Relaxed structures from a DFT study of these cases:
- tetrakis(dimethylamido)hafnium adsorbed on a full inhibitor layer of aniline (bound by aniline + OH* → C6H6N* + H2O; 4.9 per nm²) on hydroxylated wurtzite ZnO(0001), with 5.6 bridging OH per nm²
- the reaction O-H* + Hf(NMe2)4 → O-Hf(NMe2)3* + HNMe2 (Hf(NMe2)4 = tetrakis(dimethylamido)hafnium) at a full inhibitor layer of aniline (bound by aniline + OH* → C6H6N* + H2O; 4.9 per nm²) on hydroxylated wurtzite ZnO(0001), with 5.6 bridging OH per nm²
- the reaction [C6H5N]H* + Hf(NMe2)4 → [C6H5N]Hf(NMe2)3* + HNMe2 (Hf(NMe2)4 = tetrakis(dimethylamido)hafnium) at a full inhibitor layer of aniline (bound by aniline + OH* → C6H6N* + H2O; 4.9 per nm²) on hydroxylated wurtzite ZnO(0001), with 5.6 bridging OH per nm²
- the reaction Hf(NMe2)4 → Hf(NMe2)3* + NMe2* (Hf(NMe2)4 = tetrakis(dimethylamido)hafnium) at a full inhibitor layer of aniline (bound by aniline + OH* → C6H6N* + H2O; 4.9 per nm²) on hydroxylated wurtzite ZnO(0001), with 5.6 bridging OH per nm²
- tetrakis(dimethylamido)hafnium adsorbed on a full inhibitor layer of aniline (bound by aniline + OH* → C6H6N* + H2O; 4.9 per nm²), less one molecule per cell, on hydroxylated wurtzite ZnO(0001), with 5.6 bridging OH per nm²
- the reaction O-H* + Hf(NMe2)4 → O-Hf(NMe2)3* + HNMe2 (Hf(NMe2)4 = tetrakis(dimethylamido)hafnium) at a full inhibitor layer of aniline (bound by aniline + OH* → C6H6N* + H2O; 4.9 per nm²), less one molecule per cell, on hydroxylated wurtzite ZnO(0001), with 5.6 bridging OH per nm²
- the reaction Hf(NMe2)4 → Hf(NMe2)3* + NMe2* (Hf(NMe2)4 = tetrakis(dimethylamido)hafnium) at a full inhibitor layer of aniline (bound by aniline + OH* → C6H6N* + H2O; 4.9 per nm²), less one molecule per cell, on hydroxylated wurtzite ZnO(0001), with 5.6 bridging OH per nm²
- the reaction [C6H6N]* + Hf(NMe2)4 → NMe2* + [C6H6N]Hf(NMe2)3 (Hf(NMe2)4 = tetrakis(dimethylamido)hafnium) at a full inhibitor layer of aniline (bound by aniline + OH* → C6H6N* + H2O; 4.9 per nm²), less one molecule per cell, on hydroxylated wurtzite ZnO(0001), with 5.6 bridging OH per nm²

They can include metastable forms and reference structures, such as a clean host or a free molecule. Learned potentials proposed many of the starting structures, and made any amorphous part.

A slab (C50H75HfN11O65Zn64), relaxed in r2SCAN+rVV10 with the first 72 atoms held:
266
Lattice="12.9027 0 0 -6.4513 11.174 0 0 0 35" pbc="T T F"
H -0.041 1.796 6
H 6.411 1.796 6
H -1.653 4.59 6
H 4.798 4.59 6
H -3.266 7.383 6
H 3.185 7.383 6
H -4.879 10.177 6
H 1.572 10.177 6
O -0.044 1.796 6.964
O 3.194 1.811 6.997
O 6.407 1.796 6.964
O 9.645 1.811 6.997
O -1.657 4.589 6.964
O 1.581 4.605 6.997
O 4.794 4.589 6.964
O 8.033 4.605 6.997
O -3.27 7.383 6.964
O -0.032 7.398 6.997
O 3.182 7.383 6.964
O 6.42 7.398 6.997
O -4.883 10.176 6.964
O -1.644 10.192 6.997
O 1.569 10.176 6.964
O 4.807 10.192 6.997
Zn 4.696 0.817 7.592
Zn 11.148 0.817 7.592
Zn 1.662 0.919 7.625
Zn 8.113 0.919 7.625
Zn 3.084 3.61 7.592
Zn 9.535 3.61 7.592
Zn 0.049 3.712 7.625
Zn 6.5 3.712 7.625
Zn 1.471 6.404 7.592
Zn 7.922 6.404 7.592
Zn -1.564 6.506 7.625
Zn 4.887 6.506 7.625
Zn -0.142 9.197 7.592
Zn 6.309 9.197 7.592
Zn -3.177 9.299 7.625
Zn 3.275 9.299 7.625
O 1.54 0.836 9.559
O 7.991 0.836 9.559
O 4.808 0.884 9.586
O 11.26 0.884 9.586
O -0.073 3.629 9.559
O 6.379 3.629 9.559
O 3.196 3.677 9.586
O 9.647 3.677 9.586
O -1.686 6.423 9.559
O 4.766 6.423 9.559
O 1.583 6.471 9.586
O 8.034 6.471 9.586
O -3.298 9.216 9.559
O 3.153 9.216 9.559
O -0.03 9.264 9.586
O 6.421 9.264 9.586
Zn 3.163 1.796 10.166
Zn 9.615 1.796 10.166
Zn 1.551 4.59 10.166
Zn 8.002 4.59 10.166
Zn -0.062 7.383 10.166
Zn 6.389 7.383 10.166
Zn -1.675 10.177 10.166
Zn 4.776 10.177 10.166
Zn -0.034 1.787 10.272
Zn 6.417 1.787 10.272
Zn -1.647 4.58 10.272
Zn 4.804 4.58 10.272
Zn -3.26 7.374 10.272
Zn 3.191 7.374 10.272
Zn -4.873 10.168 10.272
Zn 1.578 10.168 10.272
O 9.559 1.791 12.103
O 1.477 4.616 12.149
O -0.033 7.355 12.136
O 4.838 10.219 12.138
O -0.034 1.811 12.229
O 3.167 1.796 12.167
O 6.405 1.793 12.222
O 4.773 4.531 12.208
O -1.675 4.559 12.215
O 7.956 4.603 12.157
O -3.273 7.342 12.216
O 3.257 7.387 12.196
O 6.352 7.417 12.15
O 1.596 10.081 12.197
O -4.852 10.196 12.229
O -1.653 10.164 12.193
Zn 8.019 0.788 12.759
Zn 4.774 0.876 12.807
Zn 11.187 0.908 12.758
Zn 9.576 3.639 12.754
Zn 3.085 3.681 12.781
Zn -1.616 6.43 12.817
Zn 1.617 6.48 12.799
Zn 7.943 6.473 12.781
Zn -3.271 9.205 12.82
Zn -0.035 9.185 12.823
Zn 3.275 9.25 12.835
Zn 1.573 0.887 12.9
Zn -0.067 3.657 12.937
Zn 6.394 3.654 12.899
Zn 4.816 6.389 12.865
Zn 6.41 9.265 12.861
O 7.972 0.593 14.668
O 11.018 1.068 14.682
O 9.504 3.615 14.702
O 2.897 3.758 14.719
O 1.814 6.649 14.728
O 7.848 6.564 14.748
O 4.825 0.864 14.834
O 4.839 6.189 14.8
O -1.562 6.434 14.761
O -3.223 9.099 14.805
O -0.067 9.129 14.816
O 3.444 9.323 14.769
O 6.501 9.333 14.829
O 1.59 0.948 14.876
O -0.174 3.644 14.922
O 6.4 3.633 14.885
Zn -1.657 10.143 15.147
Zn 6.537 1.722 15.417
Zn 9.355 1.809 15.426
Zn 8.007 4.696 15.356
Zn -3.271 7.211 15.359
Zn 1.669 9.984 15.429
Zn 4.913 10.435 15.438
Zn -0.183 1.735 15.478
Zn 3.191 1.916 15.456
Zn 4.628 4.378 15.503
Zn -1.858 4.601 15.471
Zn 1.406 4.797 15.45
Zn 0.081 7.284 15.495
Zn 6.26 7.433 15.49
Zn 3.451 7.469 15.467
Zn -4.751 10.194 15.505
O 9.491 5.541 16.562
N 12.292 0.284 16.954
N 7.849 1.837 16.998
N 4.211 2.87 16.957
N 0.572 5.884 16.975
N 4.893 7.908 16.965
H -4.532 7.978 17.048
H 5.125 8.899 17.049
H 5.124 2.444 17.108
H -6.098 11.121 17.054
H -0.523 3.418 17.182
N 1.834 9.211 17.193
H -0.502 10.468 17.237
H 7.983 0.861 17.265
H 6.927 4.386 17.33
N -4.111 10.55 17.324
H 9.581 5.519 17.522
H 1.252 6.468 17.462
H 2.75 8.875 17.469
H 1.742 3.744 17.588
H 2.447 0.325 17.669
H 3.538 5.748 17.802
C -0.945 4.155 17.858
C -0.375 5.437 17.922
H 3.41 10.864 18.012
C -4.413 8.289 18.087
C 7.603 2.525 18.206
C 3.6 2.868 18.229
C -0.197 10.056 18.202
C 11.861 0.427 18.301
C 7.136 3.845 18.253
C 4.745 7.465 18.299
C 1.041 9.396 18.298
C 2.299 3.338 18.426
C -4.224 9.654 18.36
C 3.981 6.335 18.606
C 10.586 0.062 18.732
H 10.57 2.748 18.711
C -1.919 3.748 18.776
H 8.268 6.304 18.832
H 0.857 1.166 18.935
C -0.785 6.279 18.966
H -0.355 7.27 19.046
C 8.409 7.344 19.091
H 5.913 9.066 19.142
H 5.282 1.959 19.208
H -1.942 10.768 19.189
C -0.126 0.861 19.262
C 4.279 2.346 19.336
C -1.004 10.248 19.309
H 8.001 0.808 19.411
C 7.731 1.853 19.429
C 5.3 8.198 19.357
C 6.829 4.458 19.462
H 6.416 5.458 19.463
C 1.429 8.946 19.578
C 1.716 3.321 19.686
H 2.381 8.436 19.689
C -4.168 10.017 19.723
H 0.708 3.697 19.806
C -2.322 4.601 19.789
C -1.722 5.858 19.892
C 3.765 5.966 19.928
H -4.034 11.061 19.986
C 10.272 0.083 20.089
H 3.17 5.093 20.146
C -4.43 7.718 20.426
H 2.854 10.901 20.415
H 9.827 4.283 20.499
C -0.445 0.897 20.607
C 3.692 2.316 20.589
C 7.464 2.476 20.638
C -0.612 9.793 20.565
C 7.012 3.79 20.665
H -2.004 6.534 20.69
C 5.07 7.833 20.674
C -4.275 9.067 20.726
C 0.616 9.147 20.684
C 2.405 2.808 20.78
C 11.197 0.498 21.033
C 4.297 6.717 20.969
H 8.382 6.975 21.21
H 0.3 1.228 21.322
H 4.256 1.905 21.419
H -1.256 9.937 21.424
H 5.504 8.433 21.466
H 7.581 1.912 21.558
H 6.762 4.278 21.6
H 0.95 8.783 21.651
H 1.938 2.796 21.76
H -0.543 3.649 21.824
H 1.131 5.532 21.752
H -4.236 9.39 21.762
H 4.106 6.43 21.996
H 10.942 0.497 22.087
H 2.687 0.319 22.628
C 0.958 5.65 22.833
C -0.632 3.856 22.9
H 0.168 6.407 22.949
H 3.723 3.931 23.05
H -1.481 4.546 23.026
H 1.872 6.05 23.28
H -6.191 11.171 23.314
H -0.902 2.913 23.39
N 0.587 4.402 23.464
C 2.841 0.64 23.671
H 3.71 1.304 23.687
H 4.694 5.143 23.89
H 5.15 3.431 23.971
C 4.291 4.122 23.97
N 1.675 1.304 24.211
C 0.551 0.395 24.298
H -3.35 10.915 24.252
H -0.323 0.895 24.728
Hf 1.583 3.263 24.824
H -5.67 10.702 24.939
N 3.458 3.967 25.145
H -0.99 4.692 26.071
C 4.168 4.281 26.363
H 4.551 5.312 26.353
N 0.486 3.284 26.529
H 5.033 3.617 26.513
C -0.705 4.02 26.883
H -1.553 3.348 27.086
H 3.509 4.178 27.227
H 1.775 1.79 27.263
C 0.889 2.359 27.57
H 0.097 1.631 27.802
H -0.554 4.627 27.788
H 1.141 2.88 28.507

A slab (C50H75HfN11O65Zn64), relaxed in r2SCAN+rVV10 with the first 72 atoms held:
266
Lattice="12.9027 0 0 -6.4513 11.174 0 0 0 35" pbc="T T F"
H -0.041 1.796 6
H 6.411 1.796 6
H -1.653 4.59 6
H 4.798 4.59 6
H -3.266 7.383 6
H 3.185 7.383 6
H -4.879 10.177 6
H 1.572 10.177 6
O -0.044 1.796 6.964
O 3.194 1.811 6.997
O 6.407 1.796 6.964
O 9.645 1.811 6.997
O -1.657 4.589 6.964
O 1.581 4.605 6.997
O 4.794 4.589 6.964
O 8.033 4.605 6.997
O -3.27 7.383 6.964
O -0.032 7.398 6.997
O 3.182 7.383 6.964
O 6.42 7.398 6.997
O -4.883 10.176 6.964
O -1.644 10.192 6.997
O 1.569 10.176 6.964
O 4.807 10.192 6.997
Zn 4.696 0.817 7.592
Zn 11.148 0.817 7.592
Zn 1.662 0.919 7.625
Zn 8.113 0.919 7.625
Zn 3.084 3.61 7.592
Zn 9.535 3.61 7.592
Zn 0.049 3.712 7.625
Zn 6.5 3.712 7.625
Zn 1.471 6.404 7.592
Zn 7.922 6.404 7.592
Zn -1.564 6.506 7.625
Zn 4.887 6.506 7.625
Zn -0.142 9.197 7.592
Zn 6.309 9.197 7.592
Zn -3.177 9.299 7.625
Zn 3.275 9.299 7.625
O 1.54 0.836 9.559
O 7.991 0.836 9.559
O 4.808 0.884 9.586
O 11.26 0.884 9.586
O -0.073 3.629 9.559
O 6.379 3.629 9.559
O 3.196 3.677 9.586
O 9.647 3.677 9.586
O -1.686 6.423 9.559
O 4.766 6.423 9.559
O 1.583 6.471 9.586
O 8.034 6.471 9.586
O -3.298 9.216 9.559
O 3.153 9.216 9.559
O -0.03 9.264 9.586
O 6.421 9.264 9.586
Zn 3.163 1.796 10.166
Zn 9.615 1.796 10.166
Zn 1.551 4.59 10.166
Zn 8.002 4.59 10.166
Zn -0.062 7.383 10.166
Zn 6.389 7.383 10.166
Zn -1.675 10.177 10.166
Zn 4.776 10.177 10.166
Zn -0.034 1.787 10.272
Zn 6.417 1.787 10.272
Zn -1.647 4.58 10.272
Zn 4.804 4.58 10.272
Zn -3.26 7.374 10.272
Zn 3.191 7.374 10.272
Zn -4.873 10.168 10.272
Zn 1.578 10.168 10.272
O 9.557 1.791 12.102
O -0.03 7.357 12.136
O 4.837 10.22 12.137
O -0.033 1.812 12.229
O 3.167 1.798 12.167
O 6.405 1.794 12.223
O 4.772 4.529 12.208
O -1.674 4.558 12.215
O 1.479 4.616 12.152
O 7.955 4.604 12.157
O -3.272 7.344 12.215
O 3.257 7.386 12.196
O 6.352 7.416 12.15
O 1.595 10.082 12.197
O -4.851 10.198 12.229
O -1.652 10.166 12.194
Zn 8.018 0.788 12.761
Zn 4.773 0.879 12.811
Zn 11.187 0.91 12.755
Zn 9.574 3.639 12.75
Zn 3.086 3.68 12.789
Zn -1.614 6.432 12.811
Zn 1.618 6.48 12.802
Zn 7.945 6.473 12.78
Zn -3.27 9.208 12.82
Zn -0.036 9.186 12.825
Zn 3.274 9.25 12.831
Zn 1.575 0.889 12.902
Zn -0.065 3.657 12.938
Zn 6.393 3.655 12.899
Zn 4.816 6.387 12.865
Zn 6.41 9.266 12.855
O 7.97 0.593 14.67
O 11.017 1.072 14.677
O 9.503 3.615 14.697
O 2.899 3.757 14.729
O 1.815 6.649 14.731
O 7.855 6.565 14.749
O 4.825 0.87 14.839
O 4.843 6.184 14.8
O -1.559 6.438 14.755
O -3.222 9.101 14.805
O -0.069 9.132 14.818
O 3.44 9.323 14.764
O 6.501 9.337 14.82
O 1.593 0.949 14.878
O -0.174 3.645 14.926
O 6.401 3.634 14.885
Zn -1.658 10.149 15.149
Zn 6.538 1.725 15.421
Zn 9.355 1.81 15.427
Zn 8.01 4.697 15.354
Zn -3.264 7.213 15.356
Zn 1.668 9.984 15.431
Zn 4.907 10.436 15.428
Zn -0.182 1.733 15.476
Zn 3.19 1.915 15.475
Zn 4.631 4.373 15.511
Zn -1.858 4.604 15.454
Zn 1.407 4.798 15.458
Zn 0.081 7.287 15.498
Zn 6.266 7.436 15.482
Zn 3.457 7.467 15.461
Zn -4.754 10.191 15.503
O 9.506 5.539 16.559
N 12.287 0.28 16.942
N 4.904 7.922 16.948
N 7.855 1.847 16.997
N 4.207 2.866 16.981
N 0.572 5.89 16.98
H 5.132 8.915 17.025
H -6.106 11.109 17.045
H 5.118 2.433 17.132
H -4.456 7.965 17.1
H -0.585 3.45 17.168
N 1.832 9.209 17.194
H -0.491 10.487 17.24
H 7.984 0.875 17.28
H 6.925 4.397 17.285
N -4.114 10.561 17.317
H 9.601 5.507 17.518
H 1.261 6.476 17.452
H 2.748 8.867 17.466
H 2.419 0.343 17.65
H 1.736 3.73 17.594
H 3.529 5.79 17.816
C -0.952 4.178 17.886
C -0.35 5.446 17.953
H 3.423 10.835 18.033
C -4.33 8.303 18.129
C 7.62 2.559 18.194
C 7.154 3.88 18.216
C -0.178 10.093 18.209
C 11.86 0.444 18.288
C 3.604 2.894 18.259
C 4.776 7.486 18.287
C 1.055 9.422 18.305
C 2.302 3.363 18.445
C -4.187 9.68 18.371
C 4 6.371 18.61
C 10.597 0.063 18.738
H 10.574 2.782 18.77
C -1.888 3.77 18.84
H 0.845 1.243 18.889
H 8.439 6.327 18.929
C -0.695 6.271 19.032
H -0.242 7.252 19.113
H 5.987 9.072 19.099
C -0.128 0.921 19.23
C 8.543 7.379 19.157
H -1.905 10.842 19.201
H 5.296 2.025 19.261
C 5.366 8.213 19.329
C -0.971 10.314 19.321
H 8.028 0.868 19.434
C 7.76 1.914 19.43
C 4.291 2.409 19.38
C 6.87 4.526 19.413
H 6.465 5.529 19.394
C 1.451 8.992 19.588
C 1.723 3.386 19.708
H 2.399 8.474 19.698
C -4.131 10.077 19.724
H 0.714 3.762 19.822
C -2.218 4.603 19.896
C 3.806 6.007 19.936
C -1.593 5.847 19.995
H -4.03 11.131 19.96
C 10.293 0.112 20.097
H 3.2 5.146 20.169
H 2.883 10.92 20.438
C -4.292 7.786 20.482
C -0.44 0.985 20.575
C 3.705 2.416 20.636
C 7.511 2.568 20.627
C 7.068 3.885 20.63
H 9.962 4.28 20.636
C -0.571 9.877 20.58
C 5.16 7.854 20.651
C -4.187 9.147 20.75
C 0.651 9.22 20.699
C 2.419 2.913 20.814
H -1.823 6.511 20.82
C 11.216 0.57 21.023
C 4.375 6.751 20.963
H 0.304 1.353 21.27
H 8.562 7.059 21.284
H 5.621 8.447 21.433
H -1.205 10.043 21.443
H 4.267 2.036 21.484
H 7.635 2.025 21.559
H 6.836 4.398 21.556
H 0.99 8.87 21.669
H 1.974 2.953 21.802
H 1.176 5.496 21.764
H -4.144 9.495 21.776
H 4.206 6.468 21.993
H 10.969 0.594 22.078
H -0.416 3.565 22.264
H 2.159 0.445 22.567
C 1.197 5.673 22.85
H 2.166 6.11 23.101
H 0.423 6.426 23.067
H 4.32 4.159 23.181
C -0.32 3.878 23.316
H 4.479 0.693 23.469
H 0.82 1.123 23.498
H -1.134 4.591 23.516
C 1.819 0.687 23.586
N 0.976 4.459 23.607
H -0.505 2.998 23.945
H 5.103 5.586 23.871
C 4.811 4.548 24.085
H -4.737 10.91 24.132
H 5.739 3.97 24.222
N 2.725 1.591 24.256
C 4.029 0.988 24.431
H 4.715 1.683 24.922
Hf 2.207 3.468 24.897
H 3.975 0.078 25.048
N 3.938 4.459 25.239
H -0.116 4.872 26.339
H 4.802 6.062 26.31
C 4.548 4.999 26.431
N 1.21 3.277 26.658
H 5.481 4.472 26.685
C 0.093 4.097 27.079
H -0.822 3.499 27.212
H 2.321 1.604 27.273
H 3.867 4.908 27.278
C 1.49 2.225 27.614
H 0.621 1.566 27.761
H 0.295 4.593 28.04
H 1.757 2.634 28.599

A slab (C50H75HfN11O65Zn64), relaxed in r2SCAN+rVV10 with the first 72 atoms held:
266
Lattice="12.9027 0 0 -6.4513 11.174 0 0 0 35" pbc="T T F"
H -0.041 1.796 6
H 6.411 1.796 6
H -1.653 4.59 6
H 4.798 4.59 6
H -3.266 7.383 6
H 3.185 7.383 6
H -4.879 10.177 6
H 1.572 10.177 6
O -0.044 1.796 6.964
O 3.194 1.811 6.997
O 6.407 1.796 6.964
O 9.645 1.811 6.997
O -1.657 4.589 6.964
O 1.581 4.605 6.997
O 4.794 4.589 6.964
O 8.033 4.605 6.997
O -3.27 7.383 6.964
O -0.032 7.398 6.997
O 3.182 7.383 6.964
O 6.42 7.398 6.997
O -4.883 10.176 6.964
O -1.644 10.192 6.997
O 1.569 10.176 6.964
O 4.807 10.192 6.997
Zn 4.696 0.817 7.592
Zn 11.148 0.817 7.592
Zn 1.662 0.919 7.625
Zn 8.113 0.919 7.625
Zn 3.084 3.61 7.592
Zn 9.535 3.61 7.592
Zn 0.049 3.712 7.625
Zn 6.5 3.712 7.625
Zn 1.471 6.404 7.592
Zn 7.922 6.404 7.592
Zn -1.564 6.506 7.625
Zn 4.887 6.506 7.625
Zn -0.142 9.197 7.592
Zn 6.309 9.197 7.592
Zn -3.177 9.299 7.625
Zn 3.275 9.299 7.625
O 1.54 0.836 9.559
O 7.991 0.836 9.559
O 4.808 0.884 9.586
O 11.26 0.884 9.586
O -0.073 3.629 9.559
O 6.379 3.629 9.559
O 3.196 3.677 9.586
O 9.647 3.677 9.586
O -1.686 6.423 9.559
O 4.766 6.423 9.559
O 1.583 6.471 9.586
O 8.034 6.471 9.586
O -3.298 9.216 9.559
O 3.153 9.216 9.559
O -0.03 9.264 9.586
O 6.421 9.264 9.586
Zn 3.163 1.796 10.166
Zn 9.615 1.796 10.166
Zn 1.551 4.59 10.166
Zn 8.002 4.59 10.166
Zn -0.062 7.383 10.166
Zn 6.389 7.383 10.166
Zn -1.675 10.177 10.166
Zn 4.776 10.177 10.166
Zn -0.034 1.787 10.272
Zn 6.417 1.787 10.272
Zn -1.647 4.58 10.272
Zn 4.804 4.58 10.272
Zn -3.26 7.374 10.272
Zn 3.191 7.374 10.272
Zn -4.873 10.168 10.272
Zn 1.578 10.168 10.272
O 9.561 1.769 12.103
O -0.029 7.404 12.149
O 4.831 10.212 12.147
O -0.029 1.813 12.234
O 3.182 1.808 12.171
O 6.399 1.781 12.221
O -1.665 4.543 12.213
O 4.777 4.538 12.207
O 1.477 4.637 12.155
O 7.955 4.587 12.15
O -3.27 7.314 12.202
O 3.257 7.399 12.199
O 6.359 7.42 12.151
O 1.565 10.061 12.21
O -4.845 10.202 12.222
O -1.643 10.173 12.164
Zn 9.576 3.623 12.729
Zn 8.008 0.771 12.754
Zn 11.192 0.904 12.765
Zn 3.087 3.693 12.777
Zn -1.593 6.427 12.775
Zn 1.609 6.509 12.807
Zn 7.943 6.456 12.76
Zn -3.235 9.203 12.77
Zn 6.421 9.271 12.845
Zn 4.775 0.849 12.853
Zn 1.591 0.894 12.883
Zn 6.389 3.637 12.89
Zn -0.052 3.659 12.943
Zn 4.814 6.397 12.852
Zn -0.083 9.22 12.938
Zn 3.251 9.263 12.856
O 7.975 0.573 14.665
O 11.047 1.064 14.698
O 9.52 3.579 14.673
O 2.901 3.801 14.721
O -1.523 6.402 14.718
O 7.852 6.509 14.735
O 1.8 6.698 14.74
O -3.229 9.016 14.698
O 4.814 0.86 14.849
O 4.847 6.208 14.789
O 3.424 9.345 14.797
O 6.546 9.349 14.822
O 1.628 0.95 14.87
O -0.147 3.64 14.944
O 6.403 3.615 14.87
O -0.178 9.194 14.944
Zn -3.253 7.152 15.229
Zn 8.033 4.649 15.345
Zn 6.531 1.693 15.401
Zn 9.361 1.779 15.417
Zn 3.23 1.968 15.424
Zn -1.839 4.576 15.41
Zn -4.658 10.187 15.39
Zn 4.942 10.428 15.417
Zn -0.141 1.731 15.468
Zn 4.652 4.4 15.491
Zn 1.414 4.839 15.472
Zn 0.053 7.319 15.516
Zn 6.303 7.435 15.459
Zn 3.473 7.485 15.454
Zn 1.618 9.988 15.495
Zn -1.813 10.145 15.538
O 9.568 5.486 16.528
N 12.409 0.254 16.927
N 4.972 7.937 16.932
N 7.882 1.852 16.977
N 4.256 2.915 16.963
N 0.603 5.931 16.999
H 5.191 8.931 17.011
N -3.317 10.518 16.984
H -5.985 11.088 16.99
H 5.179 2.495 17.074
H -0.585 3.52 17.215
H 6.929 4.397 17.153
H -3.583 7.865 17.193
H 3.192 0.324 17.26
H 8.001 0.894 17.307
N 1.894 9.249 17.262
H 1.306 6.538 17.422
H 2.825 8.873 17.411
H 9.628 5.427 17.489
H 1.801 3.74 17.684
H -0.362 10.615 17.695
H 3.637 5.81 17.856
C -0.858 4.222 17.999
C -0.247 5.484 18.035
C 7.738 2.646 18.134
C 7.281 3.969 18.091
C -3.663 8.389 18.14
H 3.549 10.889 18.055
C -3.544 9.78 18.169
C 12.019 0.425 18.284
C 3.716 2.946 18.267
C 4.94 7.477 18.266
C 2.413 3.39 18.511
C 1.274 9.438 18.475
C 4.183 6.359 18.622
C 0.084 10.179 18.591
C 10.75 0.087 18.75
H 1.032 1.178 18.841
H 10.742 2.816 18.97
C -1.709 3.8 19.019
H 6.224 9.038 19.016
C -0.498 6.297 19.149
C 0.062 0.872 19.207
H 5.477 2.131 19.196
C 7.135 4.725 19.246
H 6.763 5.738 19.174
H 8.964 6.572 19.236
H -0.044 7.28 19.202
C -3.866 7.651 19.292
C 5.617 8.176 19.275
C 7.982 2.101 19.401
C 4.466 2.487 19.358
C -3.682 10.406 19.412
H 2.866 0.31 19.477
H 8.258 1.06 19.465
H 2.738 8.339 19.614
C 1.818 8.912 19.666
C 1.891 3.4 19.798
C -0.502 10.406 19.827
C 4.093 5.964 19.95
H -1.396 11.008 19.883
H 0.88 3.757 19.956
C 10.469 0.147 20.113
C -1.937 4.614 20.119
H 3.496 5.105 20.211
C -1.314 5.859 20.178
C 7.419 4.176 20.489
C -3.978 8.285 20.523
H 3.049 11.001 20.469
C -0.218 0.927 20.559
C 3.935 2.476 20.638
C 7.83 2.849 20.557
C 5.507 7.789 20.601
C -3.894 9.669 20.568
C 2.644 2.937 20.872
H 10.317 4.277 20.917
C 4.743 6.68 20.947
C 1.215 9.13 20.893
C 11.43 0.555 21.025
H -1.479 6.514 21.026
C 0.05 9.884 20.992
H 0.552 1.261 21.245
H 7.288 4.769 21.386
H -4.139 7.706 21.424
H 6.025 8.364 21.361
H 4.544 2.104 21.456
H 8.027 2.382 21.516
H -3.987 10.191 21.515
H 1.616 6.111 21.687
H 1.672 8.712 21.784
H 2.24 2.955 21.879
H 4.655 6.368 21.979
H -0.422 10.065 21.951
H 11.204 0.575 22.085
H 0.702 4.807 22.455
C 1.152 5.787 22.629
H 4.816 4.223 22.833
H 0.337 6.496 22.845
H 2.294 0.858 22.946
H 3.154 7.495 23.17
H 0.115 2.14 23.354
H 6.117 3.244 23.52
C 5.499 4.141 23.686
H 6.174 5.011 23.653
N 2.103 5.731 23.717
C 2.605 1.186 23.95
H 3.692 1.288 23.946
C 2.649 7.038 24.032
C 0.539 2.351 24.348
N 1.986 2.436 24.317
H 1.866 7.739 24.365
H 2.341 0.378 24.649
H 0.099 3.298 24.687
H 3.389 6.969 24.841
N 4.771 4.067 24.935
Hf 2.739 4.226 24.927
H 0.187 1.566 25.033
H 6.287 3.054 26.005
C 5.662 3.957 26.069
H 6.346 4.818 26.134
H 1.541 6.586 26.674
N 2.115 4.575 26.834
H 5.096 3.912 27.001
H 2.529 2.571 27.321
C 1.56 5.779 27.409
C 2.131 3.481 27.783
H 0.529 5.623 27.761
H 1.123 3.247 28.157
H 2.146 6.123 28.274
H 2.758 3.709 28.659
